First-principles data

rev-vdW-DF2 gives the surface dissociation step TiF4* + * → TiF3* + F* on Si/Ti-terminated Ti5Si3(0001) (remark: this method missed its lab check; the saddle has no imaginary mode on a rigid slab; the program warned about an electronic state) a saddle-point energy with respect to the gaseous reactant of -2.42 eV. HSE06-D3(BJ)//r2SCAN+rVV10 predicts that the etch step (*O)SiF3 + CF2(g) → SiF3-CF2-*O (CF2 inserting into the Si-O back bond; once the site has reacted with 2 HF) on amorphous SiO2 surface with 4.1 fluorine atoms per square nanometer (before the step the site Si has bonds of 1.56, 1.57 and 1.57 (to F) and 1.60 Å (to O), of which the 1.60 Å one breaks, 1.45 nm² slab cell) (remark: not checked against measurements; one patch of a glass that a learned potential made; one site of one small amorphous model; the surface is metastable, as it has a lower form) has an adsorption energy of the pre-reaction complex (negative if exothermic) of -0.23 eV and a product energy minus the sum of the isolated reactant energies of -0.41 eV. HISS gives a V_O + SH complex near the a-HfO2/a-In2O3 interface (within non-crystalline In2O3, 0.6 Å from interface no. 1) (remark: one site in one model; the passivant doesn't stay bonded at the defect; includes a wider rearrangement of the stack; its depth differs with its charge; the same calculation in HSE06 missed its lab check) a (+6/+5) charge transition level above the a-In2O3 VBM of 1.62 eV and a (+5/+3) charge transition level above the a-In2O3 VBM of 1.85 eV. DFT-r2SCAN gives an O atom (bonded to 2 In and 1 Zn; 3.68 Å from the defect) at an O vacancy (charge 0; the missing O was bonded to 4 In; nearest metals In at 1.9 Å, In at 2.3 Å, In at 2.5 Å, In at 2.7 Å and Zn at 3.1 Å) in amorphous In-Zn oxide (In:Zn = 5:1) (remark: such values missed their lab check; a learned potential made the glass; it may ionize in a larger cell) a C_Q (e²qQ/h) of ¹⁷O of 5.05 MHz and a η (EFG) of 0.65. one-shot HSE06 on r2SCAN+rVV10 orbitals and geometries predicts that a free-standing (101) film of 8 cation layers cut from polar orthorhombic (Pca21) Hf0.5Zr0.5O2 (polar axis c, Hf and Zr in alternate planes, with 3 H2O taken up on each face and 1 × (H⁺ taken off on the positive face and H⁺ added on the negative face) per 37 Å² cell) (remark: not checked against measurements) has a surface energy σ (mean of both faces, relative to the crystal and free H2O at 0 K) of 0.0 J/m². G0W0@ωB97X-D3(BJ)//ωB97X-D3(BJ) predicts that gaseous TaF5(NHMe2) (name: (dimethylamine)pentafluorotantalum) (remark: not checked against measurements) has a vertical ionization energy from occupied level 7 (counted from the HOMO, degenerate levels as one) of 15.2 eV, a vertical ionization energy from occupied level 8 (counted from the HOMO, degenerate levels as one) of 15.4 eV, a vertical ionization energy from occupied level 9 (counted from the HOMO, degenerate levels as one) of 16.1 eV, a vertical ionization energy from occupied level 10 (counted from the HOMO, degenerate levels as one) of 16.3 eV, a vertical ionization energy from occupied level 11 (counted from the HOMO, degenerate levels as one) of 16.6 eV and a vertical ionization energy from occupied level 12 (counted from the HOMO, degenerate levels as one) of 16.9 eV. DD-PBE0 on HSE06 geometries gives B on Si's site next to B on Si's site in HfSiO4 [I41/amd] (charge -1, spin 1/2, about C1 symmetry, nucleus: O with 1 B at 1.50 Å and 2 Hf at 2.08 to 2.22 Å, 2.86 Å from the atom with the most spin) (remark: this charge is never the stable one) a Fermi contact hyperfine coupling a_iso of ¹⁷O of -4.32 MHz, a ¹⁷O anisotropic HFCC A_aniso (A∥ = A_iso + 2A_aniso) of -4.63 MHz, a ¹⁷O quadrupolar coupling constant CQ of -3.67 MHz and a ∫(ρ↑ − ρ↓) dV over the atom's Voronoi cell of 0.024 electrons. harmonic transition-state theory on RPBE//rev-vdW-DF2 predicts that cyclo[C(CH)CCCHCH(O)](ads) + O(ads) → cyclo[C(CH)CCCCH(O)](ads) + OH(ads) on Ir(100) has a log10 of the forward rate constant in s⁻¹ at 200 °C, per site at unit coverages of -2.9, a log10 of the forward rate constant in s⁻¹ at 300 °C, per site at unit coverages of -0.2, a log10 of the forward rate constant in s⁻¹ at 400 °C, per site at unit coverages of 1.7 and a log10 of the site-normalized backward rate constant in s⁻¹ at unit coverages, 300 °C of 3.5.